Computed values

- Ca3BN3(110) [P4/mmm] covered by SiO2(10-10) [P3_221]: r²SCAN+rVV10 with HSE06 band edges valence offset (film less substrate) -4.96 eV, conduction offset (film less substrate) 1.61 eV
- Cu2O(110) [Pn-3m] covered by SrHfO3(001) [Pnma]: r²SCAN+rVV10 with HSE06 band edges valence offset (film less substrate) -2.43 eV, conduction offset (film less substrate) 1.36 eV